* Mg substituting for W at the (211) twin boundary in C11b WSi2, one solute atom per 0.85 nm²: PBEsol (remark: not checked against measurements) solute segregation energy to the energetically preferred site from a substitutional site in bulk WSi2 (negative if bound) -1.04 eV
* decomposition of surface-bound CH3CH(CH3)OH to surface-bound CH3CH(CH3)O and H on Ru(0001) with 2.0 coadsorbed CH2CHCHCH2 per nm², lateral cell area: 1.02 nm²: harmonic transition-state theory on RPBE//rev-vdW-DF2 (remark: may be too fast, as any rise to the separated fragments isn't counted; the reactant is unbound in this method, so this means little) log10(k1/s⁻¹), forward step, T = 200 °C 7.4, log10(k1/s⁻¹), forward step, T = 300 °C 8.4, log10(k1/s⁻¹), forward step, T = 400 °C 9.1